Calculated properties

HfO5W (C2/m) by PBEsol -> orientationally averaged effective hole mass (harmonic average) 2.210 m_0
AsBiIr2S2 (P21) by mBJ -> orientationally averaged effective hole mass (harmonic average) 0.512 m_0
thorium nitride fluoride (R-3m) by PBEsol -> orientationally averaged effective hole mass (harmonic average) 1.108 m_0, G_Hill 66.22 GPa, Young's modulus (Voigt–Reuss–Hill average) 172.7 GPa, elastic tensor component C11 251.2 GPa, elastic tensor component C12 118.8 GPa
BeSe2Zn (Cm), +1.6% uniaxial strain parallel to [010] by r2SCAN -> orientationally averaged effective hole mass (harmonic average) 0.359 m_0, E(ε) − E(0) 1.543 meV atom⁻¹, uniaxial stress (+ tensile, − compressive) 1.625 GPa
Al2MgS2Se2 (C2) by mTASK -> orientationally averaged effective hole mass (harmonic average) 1.397 m_0
C20H8N2S4 (P21), at 1.5 gigapascals by HSE06+D3(BJ) (remark: doubtful) -> orientationally averaged effective hole mass (harmonic average) 1.604 m_0
Al3As8Ga5 (R3m) by PBEsol -> orientationally averaged effective hole mass (harmonic average) 0.133 m_0
H14O5Si6 (C2), at 3 gigapascals by optB88-vdW (remark: doubtful) -> orientationally averaged effective hole mass (harmonic average) 2.106 m_0
AlGa2P3 (Cm), at 4 gigapascals by GLLB-SC -> orientationally averaged effective hole mass (harmonic average) 0.368 m_0
Cs4CuRbSb2 (R-3m) by PBEsol -> orientationally averaged effective hole mass (harmonic average) 0.846 m_0
AgSe3SrY (Cmcm), under biaxial strain of +1% in the (100) plane by r2SCAN -> orientationally averaged effective hole mass (harmonic average) 0.481 m_0, E(ε) − E(0) 1.359 meV atom⁻¹, average in-plane stress (σxx + σyy)/2 (tensile > 0) 0.884 GPa
Al5Ga2P7 (R3m) by r2SCAN -> orientationally averaged effective hole mass (harmonic average) 0.347 m_0
Ni2Sn2TaY (R3m) by LAK -> orientationally averaged effective hole mass (harmonic average) 0.672 m_0
MgSn2Te4Zn (Pmm2) by r2SCAN -> orientationally averaged effective hole mass (harmonic average) 0.423 m_0
Na4Li4HfTiO8 (P-1) by HLE16 (remark: doubtful) -> orientationally averaged effective hole mass (harmonic average) 1.800 m_0
S3SeZr2 (Pm) by rev-vdW-DF2 -> orientationally averaged effective hole mass (harmonic average) 0.658 m_0, G_Hill 24.88 GPa, Young's modulus (Voigt–Reuss–Hill average) 60.57 GPa, Voigt-Reuss-Hill Poisson ratio ν_VRH 0.217
C17H10N5O8Te4 (P-1) by PBEsol+D3(BJ) (remark: doubtful) -> orientationally averaged effective hole mass (harmonic average) 1.150 m_0
C4H10Se (P1), at the lattice parameters of C4H10S by MS-PBEl -> orientationally averaged effective hole mass (harmonic average) 3.388 m_0
Ba3O6PbSr2 (C2), at the lattice parameters of Ba3Sr2CaO6 by r2SCAN (remark: doubtful) -> orientationally averaged effective hole mass (harmonic average) 1.111 m_0
CaZrO3 (R-3c) by PBEsol -> orientationally averaged effective hole mass (harmonic average) 0.740 m_0
ZnLuAlTe4 (I-4) by AM05 -> orientationally averaged effective hole mass (harmonic average) 1.587 m_0
Pb6SSe2Te3 (C2/m) by LAK (remark: doubtful) -> orientationally averaged effective hole mass (harmonic average) 0.182 m_0
ClH2La (R-3m) by r²SCAN+D3(BJ) -> orientationally averaged effective hole mass (harmonic average) 0.505 m_0, G_Hill 22.13 GPa, Young's modulus (Voigt–Reuss–Hill average) 55.13 GPa, elastic tensor component C11 118.7 GPa, elastic tensor component C12 32.69 GPa
B2Ba2MnO6 (C2/m), FM ordering by SCAN (remark: doubtful) -> orientationally averaged effective hole mass (harmonic average) 1.888 m_0
C15H10O2 (P-1), at 1.5 gigapascals by r²SCAN+D3(BJ) -> orientationally averaged effective hole mass (harmonic average) 1.731 m_0
Tl2NbO3F (I4mm), -1.5% uniaxial strain along [100] by r2SCAN (remark: doubtful) -> orientationally averaged effective hole mass (harmonic average) 1.672 m_0
C6H6In2F2O4 (P-1) by rVV10 (remark: doubtful) -> orientationally averaged effective hole mass (harmonic average) 3.261 m_0
CaO4Sr3 (Pm-3m) by r²SCAN+rVV10 -> orientationally averaged effective hole mass (harmonic average) 0.898 m_0
BeSe4TeZn4 (R3m) by PBEsol -> orientationally averaged effective hole mass (harmonic average) 0.291 m_0
calcium hafnate (R-3) by HLE17 (remark: doubtful) -> orientationally averaged effective hole mass (harmonic average) 2.714 m_0
C4H12Ge (Pnma), on the lattice of C4H12Si by r²SCAN+D3(BJ) -> orientationally averaged effective hole mass (harmonic average) 2.184 m_0
indium oxide (C2/m), at 10 gigapascals by MS2 -> orientationally averaged effective hole mass (harmonic average) 1.181 m_0